Simulation summary

Within r2SCAN, Fe3CoB3 (Pmc21) is found to have a crystal density of 7.23 g/cm3, a decomposition energy ΔE_d (compound minus competing phases) of 18 meV atom⁻¹ and a total density of states (TDOS) at E_F of 0.40 per eV per atom.
TlOsO3 (No. 148) was studied in r2SCAN+rVV10, where its crystal density equals 9.04 g/cm3, its decomposition energy ΔE_d (compound minus competing phases) equals 50 meV atom⁻¹ and its atomization energy per atom equals 4.94 eV per atom.